DFT results

As2Sb2SeTe5 (Pm), -1% biaxial strain in the (001) plane by HSE06@PBE (remark: doubtful: the k-points may have missed a band edge, or a crossing of bands) → calculated smallest direct gap 0.410 eV
sulvanite-type Cu3TaS4 (P-43m) by LDA → calculated smallest direct gap 2.287 eV
h-ScN (P63/mmc) by rev-vdW-DF2 → calculated smallest direct gap 1.136 eV [observed: ScN (rock-salt, Fm-3m): smallest direct gap = 2.1 eV]
InAgI2 (I4/mcm), under biaxial strain of +2% in the (110) plane by LDA (VWN) → calculated smallest direct gap 0.880 eV
B3 AlAs, under biaxial strain of -4.5% in the (001) plane by PBE0@PBE → calculated smallest direct gap 3.407 eV [observed: unstrained AlAs (cubic, F-43m): smallest direct gap = 2.95 eV]
PbCa2O4 (Pbam) by GGA-PBE → calculated smallest direct gap 1.873 eV
alpha-GeTe by GGA-PBE → calculated smallest direct gap 0.763 eV
Sn4Ge4Te9S3 (P1), uniaxial strain ∥ [100]: -4.5% by HSE06@PBE → calculated smallest direct gap 0.649 eV
Cd2PI (P3m1) by PBE+D3(BJ) (remark: doubtful: the gap is so narrow that the bands may be crossed or inverted) → calculated smallest direct gap 0.127 eV
CsAu (Pm-3m) by LDA → calculated smallest direct gap 1.046 eV
AlLiS2 (R3m) by GGA-PBE → calculated smallest direct gap 1.573 eV
As3N5 (Imm2), under biaxial strain of -2.4% in the (100) plane by PBE0@PBE → calculated smallest direct gap 3.486 eV